Computed values

[MACE-MPA-0 (machine-learned potential)] Zr2Ni4GaSb (P-3m1), -1% uniaxial strain along [1-100]: V/N = 15.3 Å^3/atom
[r2SCAN+SOC] Nb2V3Mo (R-3m), -2% biaxial strain in the (0001) plane: V/N = 15.3 Å^3/atom
[PET-OMat-S+D3(BJ) (machine-learned potential)] lithium hexafluorostannate (P-31m, trigonal): V/N = 10.9 Å^3/atom
[GFN1-xTB (tight binding)] Bi6S2Te7 (C2/m, monoclinic), -1.5% (100) biaxial strain: V/N = 28.1 Å^3/atom
[PET-OMat-S (machine-learned potential)] Hf2NbIn (Cmcm, orthorhombic): V/N = 20.9 Å^3/atom
[WC] Rb4KNaLi2Te4 (I-42m, tetragonal): V/N = 36.0 Å^3/atom
[DFT (PBEsol)] Mg2Fe2Ge2N (C2/m, monoclinic), +0.5% (010) biaxial strain: V/N = 14.1 Å^3/atom
[DFT (PBEsol)] V5Mn4Cu (P4/mmm, tetragonal), P = 6 GPa: V/N = 11.3 Å^3/atom